Simulation summary

Calculations on HoNiSb2 [No. 129] with r²SCAN yield a 5p orbital population per Sb atom (occupied states) of 3.5 and an occupied Sb 5p band center relative to the Fermi level of -3.43 eV. With r²SCAN, we obtain for GdTa3O9 [No. 12] a 2p orbital population per O atom (occupied states) of 4.9 and an O 2p-band center vs. VBM (occupied states) of -2.74 eV.